{"compound": "Sr2Pd4InSn3", "space_group": "#115", "method": "DFT (r2SCAN)", "real relative permittivity (n² − k²) at 633 nm": -13, "optical dielectric constant (imaginary part, 633 nm)": 10}
{"compound": "WIrPt", "space_group": "#44", "method": "DFT (r2SCAN)", "plasma energy ħω_p [eV]": 6.37, "r.m.s. Fermi speed [×10⁵ m/s]": 6.71, "product of electrical resistivity ρ and carrier mean free path λ [×10⁻¹⁶ Ω m²]": 8.60, "smallest intraband plasma frequency [eV]": 3.84, "largest intraband plasma frequency [eV]": 8.62, "product of bulk resistivity and mean free path (ρ_0λ) along the optimal axis [×10⁻¹⁶ Ω m²]": 4.64}
{"compound": "CsTlPbBr6", "space_group": "P312", "method": "hybrid DFT (HSE06)", "theoretical E_g [eV]": 2.20}
{"compound": "Sr2Pt4Zn3Sn", "space_group": "#115", "method": "DFT (r2SCAN)", "resistivity × MFP, worst axis [×10⁻¹⁶ Ω m²]": 31.7}